Simulation summary

[PBEsol ΔSCF on r2SCAN+rVV10 geometries] O-covered Mo(110) (0.50 ML, threefold sites, 2×1), C atom (bonded to H and 2 C, and to 2 Mo of the surface) of intact adsorbed MgCp2, θ = 0.89 nm⁻² (remark: its lab check passed, but had no case like this; partly dissociated, with a bond stretched by over 18%): core-level C 1s binding energy (from the Fermi level, calibrated to one measured line) = 284.23 eV
[PBEsol ΔSCF on r2SCAN+rVV10 geometries] amorphous SiO2 with 4.1 OH per nm², C atom (in C6H15O3Si; bonded to 2 H, O and C; one of 3 alike) of the adsorbed product of the step O-H* + Si(OEt)4 → O-Si(OEt)3* + EtOH, coverage 0.69 per nm² (remark: its lab check passed, but had no case like this; one small patch, and a learned potential made the glass; the surface is metastable, as it has a lower form; the product may have lower forms): core-level C 1s binding energy (from the vacuum level of the adsorbate-free surface, calibrated to one measured line) = 291.98 eV
[PBEsol ΔSCF on r2SCAN+rVV10 geometries] adsorbate-free Ru(0001), C atom (bonded to H and 2 N, and to Ru of the surface; one of 2 alike) of intact adsorbed 1,2,4-triazole, θ = 0.99 nm⁻² (remark: its lab check passed, but had no case like this): core-level C 1s binding energy (from the Fermi level, calibrated to one measured line) = 285.82 eV
[r2SCAN ΔSCF on r2SCAN+rVV10 geometries] adsorbate-free W(110), C atom (bonded to H and 2 C, and to 2 W of the surface; one of 2 alike) of intact adsorbed aniline, θ = 0.88 nm⁻² (remark: its lab check passed, but had no case like this): core-level C 1s binding energy (from the Fermi level, calibrated to one measured line) = 284.59 eV
[r2SCAN ΔSCF on r2SCAN+rVV10 geometries] hydroxylated monoclinic HfO2(001), with 7.6 bridging OH per nm², C atom (in C8H25HfN4; bonded to 3 H and N; C-N 1.45 Å; one of 6 alike) of reacted Hf(NMe2)4 (turned into C8H25HfN4 (with H from the slab, on Hf and O)), coverage 0.95 per nm² (remark: its lab check passed, but had no case like this; other products may be lower): core-level C 1s binding energy (from the vacuum level of the adsorbate-free surface, calibrated to one measured line) = 291.04 eV
[PBEsol ΔSCF on r2SCAN+rVV10 geometries] (2×1)-reconstructed Si(100) surface with one Si–NH2 and one Si–H per dimer, all Si–NH2 on the same side of the row, C atom (in C3H9Si; bonded to 3 H and Si; one of 3 alike) of the adsorbed product of the step N-H* + SiMe3(NMe2) → N-SiMe3* + HNMe2, θ = 0.85 nm⁻² (remark: its lab check passed, but had no case like this; the product may have lower forms): core-level C 1s binding energy (from the vacuum level of the adsorbate-free surface, calibrated to one measured line) = 288.78 eV
[RPBE ΔSCF on r2SCAN+rVV10 geometries] adsorbate-free Rh(111), C atom (bonded to 3 H, and to Rh of the surface) of intact adsorbed AlMe2Cl, θ = 1.01 nm⁻² (remark: its lab check passed, but had no case like this; partly dissociated, with a bond stretched by over 18%; at best metastable, as a reacted form is lower): core-level C 1s binding energy (from the Fermi level, calibrated to one measured line) = 283.60 eV
[HSE06 ΔSCF on r2SCAN+rVV10 geometries] hydroxyl-covered (0001) face of alpha-Al2O3 bearing 15.3 bridged OH groups per square nanometre, C atom (in C6H15O3Si; bonded to 3 H and C; one of 3 alike) of the adsorbed product of the step O-H* + Si(OEt)4 → O-Si(OEt)3* + EtOH, θ = 0.73 nm⁻² (remark: its lab check passed, but had no case like this; the product may have lower forms): core-level C 1s binding energy (from the vacuum level of the adsorbate-free surface, calibrated to one measured line) = 289.90 eV
[RPBE ΔSCF on r2SCAN+rVV10 geometries] bare, unpassivated NiSi(010) (space group No. 62, Pnma setting, b shortest), C atom (bonded to 2 C and O, and to Ni of the surface) of intact adsorbed acetylacetone (enol), θ = 0.89 nm⁻² (remark: its lab check passed, but had no case like this; the thin slab distorts; the surface is metastable, as it has a lower form): core-level C 1s binding energy (from the Fermi level, calibrated to one measured line) = 286.11 eV
[r2SCAN ΔSCF on r2SCAN+rVV10 geometries] clean (-111)-oriented monoclinic ZrO2 surface, C atom (bonded to 3 C and Ru; one of 2 alike) of intact adsorbed Ru(EtCp)2, θ = 0.75 nm⁻² (remark: its lab check passed, but had no case like this): core-level C 1s binding energy (from the vacuum level of the adsorbate-free surface, calibrated to one measured line) = 290.11 eV
[HSE06 ΔSCF on r2SCAN+rVV10 geometries] β-Si3N4(0001) surface with 6.0 NH2 and 6.0 NH groups per nm², C atom (in C4H10AlO; bonded to 3 H and C; one of 2 alike) of the adsorbed product of the step N-H* + AlMe2(OiPr) → N-AlMe(OiPr)* + CH4, θ = 0.67 nm⁻² (remark: its lab check passed, but had no case like this; the product may have lower forms): core-level C 1s binding energy (from the vacuum level of the adsorbate-free surface, calibrated to one measured line) = 288.72 eV
[PBEsol ΔSCF on r2SCAN+rVV10 geometries] gaseous isobutene, C atom (bonded to 3 H and C; one of 2 alike), single molecule in vacuum: core-level C 1s binding energy (from the vacuum level, calibrated to one measured line) = 290.72 eV, core-level C 1s binding-energy shift (relative to C bonded to 4 H in gaseous CH4) = -0.12 eV
[r2SCAN ΔSCF on r2SCAN+rVV10 geometries] adsorbate-free Co(0001), C atom (bonded to 3 H and Si; one of 3 alike) of intact adsorbed SiMe3Cl, θ = 1.19 nm⁻² (remark: its lab check passed, but had no case like this; at best metastable, as a reacted form is lower; the hole is probably overscreened in this small cell): core-level C 1s binding energy (from the Fermi level, calibrated to one measured line) = 284.28 eV
[r2SCAN ΔSCF on r2SCAN+rVV10 geometries] bare RuAl(110) surface, C atom (bonded to 3 H and Si; one of 3 alike) of intact adsorbed SiMe3(OH), θ = 1.00 nm⁻² (remark: its lab check passed, but had no case like this; the hole is probably overscreened in this small cell; a charge-transfer final state, so the main line may lie higher): core-level C 1s binding energy (from the Fermi level, calibrated to one measured line) = 285.30 eV
[PBEsol ΔSCF on r2SCAN+rVV10 geometries] bare Ge(100), with buckled dimers (p(2×2)), C atom (bonded to 3 H and C; one of 2 alike) of intact adsorbed acetylacetone (enol), coverage 0.78 per nm²: core-level C 1s binding energy (from the vacuum level of the adsorbate-free surface, calibrated to one measured line) = 289.48 eV
[PBEsol ΔSCF on r2SCAN+rVV10 geometries] clean C54-TiSi2(001) slab, C atom (bonded to 3 H and Pt, and to Ti of the surface) of intact adsorbed Pt(MeCp)Me3, θ = 0.64 nm⁻² (remark: its lab check passed, but had no case like this; the thin slab distorts; the surface is metastable, as it has a lower form; partly dissociated, with a bond stretched by over 18%; at best metastable, as a reacted form is lower): core-level C 1s binding energy (from the Fermi level, calibrated to one measured line) = 284.47 eV